Simulation summary

triclinic Rb2NaNbS4 (P-1, triclinic) by r²SCAN+rVV10 => elastic constant C24 -2.4 GPa, elastic constant C25 -0.1 GPa, elastic constant C26 3.1 GPa, elastic constant C34 2.9 GPa, elastic constant C35 -4.3 GPa, elastic constant C36 -2.1 GPa
tetragonal FePt6Ga (P4/mmm, tetragonal) by r2SCAN meta-GGA => 3d orbital population per Fe atom (occupied states) 6.3, DOS-weighted average of E − EF over occupied Fe 3d states -4.27 eV, 5d orbital population per Pt atom (occupied states) 9.0, DOS-weighted average of E − EF over occupied Pt 5d states -3.58 eV, 4s orbital population per Ga atom (occupied states) 1.3, DOS-weighted average of E − EF over occupied Ga 4s states -6.98 eV
orthorhombic Sc2IrAgGa4 (Amm2, orthorhombic) by r2SCAN meta-GGA => volume 17.1 Å³ per atom
orthorhombic ordered Mg1.5Zn1.5Pd (Cmcm, orthorhombic) by r2SCAN meta-GGA => interband contribution to ε2 at 0.5 eV 111, interband contribution to ε2 at 0.75 eV 66, interband contribution to ε2 at 1 eV 43, interband contribution to ε2 at 1.25 eV 25, interband contribution to ε2 at 1.5 eV 16, interband contribution to ε2 at 2 eV 8.5
Ca2NiRhO6 (P21/c) by r²SCAN+U => average Bader volume of Ca 11.1 Å³, average Bader volume of Ni 8.2 Å³, average Bader volume of Rh 9.6 Å³, average Bader volume of O 12.0 Å³
triclinic Ni6Ir2Ge (P-1, triclinic) by r2SCAN meta-GGA => volume 11.8 Å³ per atom
orthorhombic NaEuSiO4 (Pnma, orthorhombic) by r2SCAN meta-GGA => E_f -2.94 eV/atom
monoclinic Al2SeS2 (C2/m, monoclinic) by r²SCAN+rVV10 => electron m* (∥ b) 0.57 mₑ, me* (31° from c*) 0.61 mₑ, electron effective mass at 15° from [10−1] 0.76 mₑ
L12-ordered CoPt3 by r2SCAN meta-GGA => CIE L* 86, CIELAB a* (+ red, − green) -1, yellowness (b*) 0.00, colour coordinate C* (CIELAB) 1
RbBiCoF6 (P3) by HSE06 hybrid DFT => size of the largest magnetic moment inside any cobalt atomic sphere 2.65 μB
monoclinic Y2Ir2Al (C2/c, monoclinic) by r2SCAN meta-GGA => 4d orbital population per Y atom (occupied states) 2.0, DOS-weighted average of E − EF over occupied Y 4d states -2.76 eV, 5d orbital population per Ir atom (occupied states) 8.1, DOS-weighted average of E − EF over occupied Ir 5d states -2.85 eV, 3p orbital population per Al atom (occupied states) 2.2, DOS-weighted average of E − EF over occupied Al 3p states -3.19 eV
GaTiF6 (P-1) by r²SCAN+U shifted to the HSE06 gap => direct-transition absorption onset at α = 1 × 10⁴ cm⁻¹ 5.07 eV, calculated optical absorption onset relative to Eg 1.82 eV, direct-transition absorption onset at α = 10 × 10⁴ cm⁻¹ 7.83 eV, direct absorption coefficient at 589 nm 0.00 per μm, ideal solar cell efficiency η (thickness L = 0.5 μm, direct absorption) 0.6 %